First-principles data

Calculations on initially bare GaN(101̄0) after substitution of 6.1 N per nm², each by 3 F (0.99 nm² cell) with HSE06//r2SCAN+rVV10 (remark: a rebuilt layer, which a real surface needn't reach) yield a valence band maximum of the slab's upper half relative to vacuum of -8.82 eV and a vacuum-referenced CBM projected on the upper half of the slab of -5.34 eV.

Calculations on hydroxylated α-Al2O3(1-102), with 4.1 terminal OH and 4.1 bridging OH per nm², after replacing 8.2 OH per nm² by Br (1.22 nm² cell) with r2SCAN+rVV10 (remark: a rebuilt layer, which a real surface needn't reach; the starting surface has a lower form) yield a valence band maximum of the slab's upper half relative to vacuum of -7.39 eV and a vacuum-referenced CBM projected on the upper half of the slab of -2.75 eV.

With r2SCAN+rVV10, we obtain for Ge(110) bearing one H per top Ge atom, following adsorption of 1.5 H per nm² (1.36 nm² cell) (remark: a rebuilt layer, which a real surface needn't reach; this method missed its lab check on level shifts) a valence band maximum of the slab's upper half relative to vacuum of -4.50 eV and a vacuum-referenced CBM projected on the upper half of the slab of -3.47 eV.

Calculations on diamond(100)-(2×1), with one H on each dimer atom, after adsorbing 1.0 O per nm² (1.01 nm² cell) with HSE06//r2SCAN+rVV10 (remark: a rebuilt layer, which a real surface needn't reach; r2SCAN+rVV10 missed its lab check on level shifts) yield a valence band maximum of the slab's upper half relative to vacuum of -5.13 eV and a vacuum-referenced CBM projected on the upper half of the slab of -0.58 eV.